dehydrated a-SiO2 (strained, exposed Si sites, 1.4 free OH nm⁻²), C atom (bonded to N and 2 C; C-N 1.38 Å, C-C 1.40 Å) of intact adsorbed benzotriazole, coverage 0.69 per nm² / PBEsol ΔSCF on r²SCAN+rVV10 geometries (remark: not checked against measurements; one small patch, and a learned potential made the glass; the surface is metastable, as it has a lower form) / core-level C 1s binding-energy shift (relative to C bonded to N and 2 C in gaseous benzotriazole, 1.38, 1.40 and 1.41 Å from its heavy neighbours) 1.44 eV